According to r2SCAN+U, Li2FeSiO4 (P-42m) has a density ρ of 3.24 g cm⁻³ and an E_compound − E_competing phases of 36 meV per atom. According to r2SCAN+rVV10, orthorhombic BaGdCuTe3 (Cmcm) has a density ρ of 6.57 g cm⁻³ and a crystal binding energy relative to isolated atoms of 4.49 eV atom⁻¹. According to r2SCANh, rhombohedral Ba2SnTeO6 (R-3) has an E_form of -2.13 eV atom⁻¹. At the DFT-HSE06 level, orthorhombic KNaPdAs2 (Cmcm) shows a theoretical VBM–CBM gap of 1.31 eV. At the DFT-HSE06 level, hexagonal TlLuS2 (P63/mmc) shows a theoretical VBM–CBM gap of 1.76 eV. According to r2SCAN+rVV10, monoclinic Rb2NaAu3Bi2 (C2/m) has a net spin moment of 0.00 μB/atom. At the DFT-r2SCAN level, monoclinic Na3MgMnO5 (Cm) shows a volume of 10.9 Å³ per atom. At the mBJ level, monoclinic NiP2 (C2/c) shows a theoretical Eg (mBJ) of 0.53 eV. In the lab, NiP2 (C2/c) shows a band gap of 0.5 eV (monoclinic, polycrystal, thermal gap extrapolated to 0 K, resistivity vs temperature). At the DFT-r2SCAN level, orthorhombic KAuSe2 (Immm) shows an E_form of -0.61 eV atom⁻¹. According to rev-vdW-DF2, trigonal GeAs4Te7 (P3m1) has an E_form of -0.02 eV atom⁻¹. According to DFT-HSE06, monoclinic Bi2TcO5 (C2/c) has a net spin moment of 0.00 μB/atom. At the DFT-r2SCAN level, orthorhombic Hg4ReO4 (Fddd) shows a volume of 25.2 Å³ per atom. According to the RPA on formation and cohesion (on PBEsol's orbitals), hexagonal Ni2In (remark: from fcc In) has a random-phase-approximation (RPA) formation energy of -0.03 eV atom⁻¹. According to r2SCAN+rVV10, K2MgSiS4 (I-42m) has a net spin moment of 0.00 μB/atom. According to r2SCAN+U, cubic CaMnF3 (Pm-3m) has a theoretical VBM–CBM gap of 2.04 eV. According to DFT-r2SCAN, cubic Pd2As (Fm-3m) has an E_form of -0.32 eV atom⁻¹. At the DFT-r2SCAN level, orthorhombic AlHTe (Immm) shows a net spin moment of 0.00 μB/atom. At the optB86b-vdW level, RuSiI (P4/nmm) shows a density ρ of 5.23 g cm⁻³, an E_compound − E_competing phases of 426 meV per atom and a density of states at the Fermi level of 0.91 per eV per atom. At the PBEsol+U+V level, gamma-NaFeO2 (element: Fe) shows an average linear-response Hubbard U of 6.20 eV, an average metal–ligand intersite Hubbard V from linear response of 1.47 eV and a PBEsol+U+V d-orbital weight at the VBM of 13 %. At the HSEsol level, Sr2ThSe4 (Cmmm) shows a net spin moment of 0.00 μB/atom. At the r2SCAN+rVV10 level, orthorhombic BaS·6H2O (Pmm2) shows a net spin moment of 0.00 μB/atom. At the DFT-r2SCAN level, NaBC3 (Cmmm) shows a volume of 10.3 Å³ per atom. At the DFT-r2SCAN level, hexagonal RbBaTl4 (P6/mmm) shows an E_form of -0.31 eV atom⁻¹. At the DFT-PBE level, orthorhombic V4B5C (Cmcm) shows an E_form of -0.72 eV atom⁻¹. According to DFT-r2SCAN, trigonal NaTh2O3F3 (P3) has a net spin moment of 0.00 μB/atom. According to DFT-PBE, orthorhombic EuCrReB6 (Imm2) has an E_form of -0.45 eV atom⁻¹. At the DFT-PBEsol level, tetragonal CaRuGe (P4/nmm) shows a volume of 20.2 Å³ per atom. According to an optimally tuned hybrid (PBE-based), CaSO4·2H2O (C2/c) has a theoretical difference between the minimum direct gap and the fundamental gap with the optimally tuned hybrid functional of 0.01 eV, an optimally tuned short-range exact-exchange fraction of 36.7 % and a ⟨r²⟩ − ⟨r⟩² of the Wannier function used for tuning of 1.67 Å². At the DFT-r2SCAN level, monoclinic AuSbTe (C2/m) shows an E_form of -0.10 eV atom⁻¹. According to r2SCAN+U, triclinic Li2Mn3F8 (P-1) has a gravimetric energy density as a cathode for Li-ion batteries of 664 Wh/kg. According to r2SCAN+U+rVV10, Mg5Ni2O6(OH)2 (I4/mmm) has a theoretical VBM–CBM gap of 3.75 eV. At the DFT-r2SCAN level, hexagonal Sr3Ca2Al6 (P-6m2) shows an E_form of -0.27 eV atom⁻¹.